Calculated properties

1. low-density a-InGaZnO₄ (ρ = 4.75 g/cm³), Zn atom (bonded to 4 O at 1.90 to 2.03 Å), quenched, defect-free, sample ID 3: r²SCAN (remark: such values missed their lab check; a learned potential made the glass) zinc-67 quadrupolar coupling C_Q -24.8 MHz, η (EFG) 0.64